DFT results

We ran DD-RSH-CAM with spin-orbit coupling on PdSiSe [Pca2₁] and found that its theoretical smallest vertical gap relative to the band gap E_g, both from DD-RSH-CAM is 0.49 eV.
We ran DD-RSH-CAM with spin-orbit coupling on W₃TeS₅ [Cm] and found that its theoretical smallest vertical gap relative to the band gap E_g, both from DD-RSH-CAM is 0.23 eV.
When CaCu₂ZrO₄ [P2/c] is calculated with DD-RSH-CAM with spin-orbit coupling, the theoretical smallest vertical gap relative to the band gap E_g, both from DD-RSH-CAM is 0.10 eV.
When β-gallium(III) nitride is calculated with DD-RSH-CAM with spin-orbit coupling, the theoretical smallest vertical gap relative to the band gap E_g, both from DD-RSH-CAM is 0.00 eV.